Simulation summary

With DFT-HSE06, we obtain for monoclinic AuAlSe2 (space group C2/m, No. 12) a compression modulus of 68 GPa.
With PET-OMAD-S (machine-learned potential), we obtain for Mg2CdSe2Te (space group Cmc21) a compression modulus of 43 GPa.
With PET-MAD-S 1.6 (machine-learned potential), we obtain for Rh2AgSn4 (space group R-3m) a compression modulus of 92 GPa.
With PET-MAD-S 1.6 (machine-learned potential), we obtain for Sc3Au3Zn2Sn (space group Amm2) a compression modulus of 98 GPa.
Calculations on trigonal Co2In3 (space group P-3m1, No. 164) with PET-OMat-S (machine-learned potential) yield a compression modulus of 97 GPa.
Calculations on orthorhombic K2SiAsP (space group Ima2, No. 46) with DFT-r2SCAN yield a compression modulus of 25 GPa.
Calculations on Sr3Al3SiGeNbO14 (space group P3) with SevenNet-0 (machine-learned potential) yield a compression modulus of 92 GPa.
With r²SCAN+D3(BJ), we obtain for Sb2Te3Se2 (space group Cm) a compression modulus of 12 GPa.
With PET-OMAD-S (machine-learned potential), we obtain for Hf3Ru2Pd (space group P4/mmm) a compression modulus of 176 GPa.
With MEAM (force field), we obtain for FeNi4 (space group C2/m) a compression modulus of 182 GPa.
With EAM (force field), we obtain for hexagonal Au3Ag3Al2 (space group P-62m, No. 189) a compression modulus of 98 GPa.
With DFT-PBEsol, we obtain for rhombohedral LiYS2 (space group R-3m, No. 166) a compression modulus of 52 GPa.
Calculations on ZrScCo4Al2 (space group P4/mmm) with DFT-r2SCAN yield a compression modulus of 144 GPa.
Calculations on orthorhombic ordered Ta0.25Nb0.75Pt2 (space group Immm, No. 71) with PET-OMat-S (machine-learned potential) yield a compression modulus of 230 GPa.
Calculations on CoNi5 (space group P-6m2) with PET-OMat-S (machine-learned potential) yield a compression modulus of 198 GPa.
Calculations on trigonal SnPt4Se10 (space group P-3m1, No. 164) with rVV10 yield a compression modulus of 49 GPa.
Calculations on tetragonal CdInGaGeN4 (space group I-4, No. 82) with DFT-r2SCAN yield a compression modulus of 165 GPa.
Calculations on tetragonal Ba5Zn4Ga (space group P4/mmm, No. 123) with DFT-PBEsol yield a compression modulus of 25 GPa.
Calculations on monoclinic VZn2CdGa3 (space group C2/m, No. 12) with HSEsol yield a compression modulus of 104 GPa.
Calculations on Sc2AlSi2 (space group P4/mbm) with DFT-r2SCAN yield a compression modulus of 108 GPa.
With SevenNet-l3i5 (machine-learned potential), we obtain for Na2Li2SrP2 (space group R-3m) a compression modulus of 34 GPa.
Calculations on tetragonal Ti3MoCo2 (space group P4/mmm, No. 123) with DFT-r2SCAN yield a compression modulus of 184 GPa.
Calculations on Hf5ZrFeAs2 (space group Amm2) with DFT-PBEsol yield a compression modulus of 145 GPa.
With DFT-PBEsol, we obtain for Ru3CoNi2 (space group Cm) a compression modulus of 296 GPa.